Computed values

1. magnesium iodide (MgI2) (P63/mmc): HSE06@PBE calculated bandgap energy 2.17 eV
2. Sn2Cd6Se5Te3 (Pm): rVV10 calculated bandgap energy 0.00 eV
3. aluminum oxychloride (AlOCl) (Pmmn), -2% strain applied along the [100] axis: PBE+D3(BJ) calculated bandgap energy 5.93 eV
4. BaPbSn2O6 (I-42m): r²SCAN calculated bandgap energy 1.69 eV
5. MoSeTe, two-dimensional (2D) nanosheet: LDA calculated bandgap energy 1.20 eV
6. lead cadmium tin telluride Pb2CdSn3Te6 (P4/mmm): HSE06 calculated bandgap energy 0.00 eV
7. BaPbZr2O6 (Amm2): PBE0@PBE calculated bandgap energy 5.86 eV
8. Ge2SiN4 (Imma): HSE06 calculated bandgap energy 3.64 eV
9. In2VCS (P-6m2): PBE calculated bandgap energy 0.00 eV
10. barium chloride (BaCl2) (Pnma), -2.25% equibiaxial strain in (100): PBEsol+D3(BJ) calculated bandgap energy 4.61 eV
11. lanthanum lutetium aluminum oxide LaLuAl2O6 (P-3m1): PBE0@PBE calculated bandgap energy 5.97 eV
12. PdIr3GeSi (Pmma), 9 GPa: PBE calculated bandgap energy 0.00 eV
13. zeta′-Au5Sn, +1.5% equibiaxial strain in (0001): PBE calculated bandgap energy 0.00 eV; vs expt.: unstrained Au5Sn (R32): band gap 0 eV (a metal, no gap)
14. α-gallium arsenate (P3121), biaxially strained by +3% in the (11-20) plane, cell otherwise fixed: LDA calculated bandgap energy 2.78 eV
15. rhombohedral aluminum carbide: PBEsol calculated bandgap energy 1.24 eV; vs expt.: band gap 3.0 eV (approximate value)
16. HfSiGeO6 (P2): HSE06@PBE calculated bandgap energy 6.14 eV